Simulation summary

r²SCAN run on TaNTe [P4/nmm, No. 129] finished: density = 7.10 g/cm³, signed distance to the hull of all other phases (positive above) = 246 meV per atom, cohesion energy = 5.64 eV atom⁻¹, D(E_F) = 0.56 per eV per atom
r²SCAN+rVV10 run on Ag3VS4 [I-42m, No. 121] finished: density = 4.79 g/cm³, signed distance to the hull of all other phases (positive above) = 12 meV per atom, cohesion energy = 3.80 eV atom⁻¹
r²SCAN+rVV10 run on CdSn4Te5 [I4/m, No. 87] finished: density = 6.60 g/cm³, signed distance to the hull of all other phases (positive above) = 26 meV per atom, cohesion energy = 3.08 eV atom⁻¹, D(E_F) = 0.07 per eV per atom
r²SCAN+U run on NiHfTiO5 [Pnma] finished: density = 6.19 g/cm³, signed distance to the hull of all other phases (positive above) = 86 meV per atom
r²SCAN+rVV10 run on RbZr2OTe2 [Amm2, No. 38] finished: density = 5.29 g/cm³, signed distance to the hull of all other phases (positive above) = 73 meV per atom, cohesion energy = 5.16 eV atom⁻¹, D(E_F) = 0.25 per eV per atom
r²SCAN run on Fe3Co5 [Cmmm] finished: density = 8.49 g/cm³, signed distance to the hull of all other phases (positive above) = 15 meV per atom, cohesion energy = 4.85 eV atom⁻¹, D(E_F) = 0.68 per eV per atom
r²SCAN run on Rb2HgCdF6 [I4/m, No. 87] finished: density = 5.62 g/cm³, signed distance to the hull of all other phases (positive above) = 2 meV per atom, cohesion energy = 3.27 eV atom⁻¹
r²SCAN run on zirconium nitride [P63/mmc, No. 194] finished: density = 7.23 g/cm³, cohesion energy = 7.19 eV atom⁻¹, D(E_F) = 0.10 per eV per atom [expt.: ZrN (B1, Fm-3m): density = 7.3 g/cm³ (X-ray); ZrN (NaCl type, Fm-3m): cohesive energy = 7.25 eV per atom]
r²SCAN run on AcRuGe3 [Pm-3n, No. 223] finished: density = 8.89 g/cm³, signed distance to the hull of all other phases (positive above) = 112 meV per atom, cohesion energy = 4.80 eV atom⁻¹, D(E_F) = 0.54 per eV per atom
PBE0 run on Ba7Ca8Ni(O2)16 [P1] finished: density = 4.30 g/cm³, signed distance to the hull of all other phases (positive above) = 101 meV per atom
r²SCAN run on Yb2NiCdSn2 [Pmc21] finished: density = 9.16 g/cm³, signed distance to the hull of all other phases (positive above) = 47 meV per atom, cohesion energy = 3.25 eV atom⁻¹, D(E_F) = 0.83 per eV per atom
r²SCAN run on Be10AlCl3F20 [C2] finished: density = 1.94 g/cm³, signed distance to the hull of all other phases (positive above) = 38 meV per atom, cohesion energy = 5.12 eV atom⁻¹